parallel heterobilayer of SnS$_{2}$ on ZrS$_{2}$ with AbC AbC stacking, anion positions in capital letters, lowest plane first, strained to remove the lattice mismatch | rev-vdW-DF2 (remark: not checked against measurements; sensitive to the choice of valence shells) | interlayer spacing between the facing atomic planes: 2.910 Å
aqueous complexation reaction [In(H$_{2}$O)$_{6}$]³⁺ + C$_{3}$H$_{6}$NO$_{3}$⁻ = [In(C$_{3}$H$_{6}$NO$_{3}$)(H$_{2}$O)$_{4}$]²⁺ + 2 H$_{2}$O, ligand, in any protonation state: L-serinate | ωB97M-V/SMD//B3LYP-D4 with 12 explicit outer waters plus a DLPNO-CCSD(T) correction found without them (remark: the same calculation in ωB97M-V/SMD missed its lab check; the method's mean absolute error on like measurements is 2.3 log units) | log10 of the binding constant at 25 °C: 12.8